isolated slab with 8 metal-atom layers built from bulk ferroelectric Pca21 ZrO2 in the (011) orientation, polar axis c, with 1 × (Cl⁻ added on the positive face and H⁺ added on the negative face) per 38 Å² cell; r²SCAN+rVV10 (remark: not checked against measurements); ECoN in cation layer 7 (numbered from the positive face of the polarization): 6.8; ECoN in cation layer 8 (numbered from the positive face of the polarization): 5.3
Al (space group Fm-3m), interstitial boron diffusion, under 1 bar each of B2H6 and H2, as if the solution stayed dilute and no compound formed; PBEsol + harmonic transition-state theory on rescaled r²SCAN geometries and vibrations (remark: the same calculation in r2SCAN missed its lab check on diffusivities; beyond the dilute limit, so only a formal value); common logarithm of the permeability coefficient in atoms per metre per second at 800 °C: 17.9
clean Si(100)-p(2×2) surface with asymmetric dimers, O atom (in OH; bonded to H, and to Si of the surface) of reacted SiMe3(OH) (split into C3H9Si (on Si) and OH (on Si)), coverage 0.85 per nm²; HSE06 ΔSCF on r²SCAN+rVV10 geometries (remark: its lab check passed, but had no case like this; other products may be lower); O 1s core ionization energy (relative to the vacuum level of the surface with no adsorbate, calibrated using one experimental peak): 536.95 eV
aqueous conversion of [TaO(H3SiO4)(OH)3(H2O)]⁻ (distorted octahedral, singlet, ligand bound by 1 O, protonated at O ×3) to [TaO(H3SiO4)(OH)3]⁻ (square pyramidal, singlet, ligand bound by 1 O, protonated at O ×3), balanced by liquid water; ligand, in any protonation state: silicate; r²SCAN-D4/SMD//B3LYP-D4 with no outer waters (remark: not checked against measurements); standard-state Gibbs free energy change (25 °C): 5.4 kJ/mol
amorphous In-Zn oxide (In:Zn = 1:3), Zn atom (bonded to 4 O at 1.87 to 2.05 Å), defect-free, quenched sample 3; r²SCAN with semicore states (remark: such values missed their lab check; a learned potential made the glass); ⁶⁷Zn NQCC (C_Q): -27.9 MHz
Pd-Al compound PdAl (space group P2_13), (110) surface, outer planes as cut: AlPd/Pd/Pd/AlPd at depths of 0.0/0.7/1.0/1.7 Å; optB88-vdW//rev-vdW-DF2 (remark: not checked against measurements); specific surface energy (at mid-range chemical potentials): 1.82 J/m²
Ru substituting for one Al atom at a depth of 4.1 Å in Al/Co-terminated CoAl(110); RPBE on rescaled rev-vdW-DF2 geometries (remark: the same calculation in rev-vdW-DF2 missed its lab check on pure metals; magnetic, but relaxed without spin); substitution energy of Ru for Al relative to bulk Ru and bulk Al: 2.51 eV
SiMe4 adsorbed on β-Si3N4(0001) with 6.0 F and 6.0 NH per nm², coverage 0.67 per nm², intact; r²SCAN+rVV10; adsorbate charge state from Bader charge analysis (net charge, electron gain negative): 0.03 e; VL shift upon adsorption: -0.07 eV
hydroxylated α-cristobalite SiO2(101) (single silanols, 4.9 OH/nm²), surface O atom (bonded to Si, and to Si of the adsorbate; level with the adsorbate-free surface's top heavy atom) beside the adsorbed product of the step O-H* + SiH(NMe2)3 → O-SiH(NMe2)2* + HNMe2, coverage 0.61 per nm²; r²SCAN+rVV10 (remark: the product may have lower forms); O–Si bond length: 1.61 Å; distance from surface O to the bonded Si atom of the adsorbate: 1.62 Å
InGaZnO4 (amorphous), O atom (bonded to 1 In, 1 Ga and 1 Zn; 3.24 Å from the defect) at an O vacancy (charge +2; the missing O was bonded to 1 In and 2 Zn; nearest metals In at 2.2 Å, Zn at 2.4 Å, Zn at 2.5 Å, Ga at 2.7 Å and Ga at 2.8 Å); DFT-r2SCAN (remark: such values missed their lab check; a learned potential made the glass); C_Q (e²qQ/h) of ¹⁷O: 4.89 MHz; η_Q: 0.66
the reaction SiCl3* → SiCl2* + Cl* on Co/Si-terminated CoSi(100); r²SCAN+rVV10//rev-vdW-DF2 (remark: not checked against measurements; the slab's lower magnetic state isn't used); ΔE of reaction with adsorbates at infinite separation: -0.08 eV
amorphous In-Ga-Zn oxide (In:Ga:Zn = 5:1:6), 36 Zn atoms, defect-free, quenched sample 3; HSE06 on r²SCAN geometries (remark: such values missed their lab check; a learned potential made the glass); mean absolute C_Q(⁶⁷Zn) (all sites): 21.1 MHz; mean absolute ⁶⁷Zn quadrupolar coupling constant C_Q over the 29 sites coordinated by 4 O atoms: 20.9 MHz; mean absolute ⁶⁷Zn quadrupolar coupling constant C_Q over the 7 sites coordinated by 5 O atoms: 22.2 MHz
gas-phase ligand-exchange reaction WOCl4 + Al(C2H5)3 → WO(C2H5)Cl3 + Al(C2H5)2Cl; ωB97X-D3(BJ); W–C internuclear separation for the new bond in the first-listed product: 2.14 Å; Mayer bond order of the new W-C bond in the first product: 0.97; Hirshfeld partial charge on the W atom of the first product: 0.69 e; new Al–Cl bond length in the second product: 2.11 Å; MBO(Al–Cl) for the new bond in the second product: 1.14; Hirshfeld partial charge q(Al) in the second product: 0.56 e
β-Ga2O3 (space group C2/m), iron on the gallium site, charge 0, spin 5/2, on the Ga site with 6 O at a mean 2.00 Å, about Cs symmetry, nucleus: Ga with 6 O at 1.94 to 2.07 Å, 3.05 Å from the atom with the most spin, mean of 2 alike; r²SCAN on HSE06 geometries; e²qQ/h for ⁶⁹Ga: 8.87 MHz; net spin within the atom's Voronoi cell: 0.003 electrons
HF on AlN(0001) with 75% of top Al sites capped by OH and 25% by H2O, coverage 1.00 per nm², intact; r²SCAN+rVV10 (remark: the slab has an unscreened polarization field; the surface is metastable, as it has a lower form; at best metastable, as a reacted form is lower in r2SCAN+rVV10); E_def,surf: 0.36 eV; deformation energy of the adsorbate: 0.46 eV; adsorbate-surface interaction energy relative to the deformed fragments: -1.76 eV; nonlocal dispersion contribution to the adsorption energy: -0.08 eV; change in zero-point energy upon adsorption: 0.05 eV; highest-frequency harmonic mode of the adsorbate: 1729 1/cm
a-InGaO (In:Ga = 1:5), Ga atom (bonded to 5 O at 1.91 to 2.02 Å), defect-free, quenched sample 2; HSE06 on r²SCAN geometries (remark: such values missed their lab check; a learned potential made the glass); ⁷¹Ga NMR quadrupolar coupling parameter C_Q: 15.4 MHz
SiH2Cl2 + H2O2 → SiHCl2OOH + H2 (gas-phase protonolysis); ωB97M-V//ωB97X-D3(BJ); quantum tunnelling correction factor at 100 °C from the Eckart model for the highest transition state: 4.6; quantum tunnelling correction factor at 200 °C from the Eckart model for the highest transition state: 2.3; quantum tunnelling correction factor at 300 °C from the Eckart model for the highest transition state: 1.7; quantum tunnelling correction factor at 400 °C from the Eckart model for the highest transition state: 1.5
Mo(110) surface carrying 7.2 adsorbed nitrogen atoms per nm², with no termination before adsorption, reaction N(g) → N(surface), 0.84 nm² cell; rev-vdW-DF2//r²SCAN+rVV10 (remark: r2SCAN+rVV10 missed its lab check); integral reaction energy at this coverage, averaged from zero coverage: -6.92 eV
an isolated pair of neutral Sb and Hf atoms, lowest electronic state found, relative to the separate atoms; scalar-relativistic LDA (remark: not checked against measurements); pair interaction energy at an interatomic distance of 0.4 Å: 8080.8 eV; pair interaction energy at an interatomic distance of 0.45 Å: 5556.7 eV; pair interaction energy at an interatomic distance of 0.5 Å: 3937.1 eV; pair interaction energy at an interatomic distance of 0.6 Å: 2132.3 eV; pair interaction energy at an interatomic distance of 0.7 Å: 1217.0 eV; pair interaction energy at an interatomic distance of 0.8 Å: 714.6 eV
phosphorus at the Σ5 (001) twist grain boundary in face-centered cubic copper, one solute atom per 0.64 nm²; RPBE (remark: only its sign in r2SCAN was checked against measurements); effect of solute on work of separation, per solute atom, Rice-Wang (positive = cohesion-enhancing, negative = embrittling), ground-state solute site on either fracture surface: -0.65 eV
perovskite phase of LaLuO3, (001) film at -3% biaxial strain, space group P21/m, pseudocubic axes a ≤ b; DFT-PBEsol (remark: the same calculation in PBEsol on the r2SCAN+rVV10 structure missed its lab check); high-frequency dielectric constant along a: 4.73; ε_∞ (E ∥ b): 4.53; clamped-ion dielectric constant in the c direction: 4.79
Cl interstitial in amorphous In-Ga-O (In:Ga = 1:1), at a site where it rests at charge -1 as a chloride ion, with Cl bonded to Ga at 2.51 Å, In at 2.74 Å, In at 2.79 Å, Fermi level at the conduction band minimum, against ½Cl2; DFT-HSE06 (remark: a learned potential made the glass; not checked against measurements; one site in one model); charged-state formation energy (q = -1): -0.29 eV
hydroxylated m-HfO2(-111) slab with 2.3 singly coordinated and 2.3 bridge-bonded OH groups per nm² of surface, C atom (bonded to 2 H and 2 C; 2.0 Å above the adsorbate-free surface's top heavy atom) of intact adsorbed HexSH, coverage 0.76 per nm²; HSE06 ΔSCF on r²SCAN+rVV10 geometries (remark: its lab check passed, but had no case like this); C 1s core ionization energy (relative to the vacuum level of the surface with no adsorbate, calibrated using one experimental peak): 290.27 eV
heavily doped Si (Fd-3m) with B substituting for 1.85% of the host atoms (9.2×10²⁰ cm⁻³), periodic array of neutral dopants, at the undoped r2SCAN lattice; DFT-r2SCAN; direction-averaged linear strain of the lattice at zero stress: -0.530 %; (Δa/a)/N_dopant: -5.78 Å³